Task: estimate the HSE06 on r²SCAN geometries result for 4H-SiC:Ti (P63mc, 1.56% of C sites, [Ti] = 7.6×10²⁰ cm⁻³) (periodic array of neutral dopants, site beside 4 Si (quasi-cubic), at the undoped r2SCAN lattice, site symmetry m, no spin-orbit coupling) (remark: not checked against measurements).
Answer: computed mean energy of the second-lowest Ti d level in the gap (above the valence band edge) 1.83 eV, computed bottom of the second-lowest Ti d level in the gap (above the valence band edge) 1.74 eV, computed top of the second-lowest Ti d level in the gap (above the valence band edge) 1.88 eV, filling of the second-lowest Ti d level in the gap 100 % and share on Ti of the second-lowest Ti d level in the gap 48 %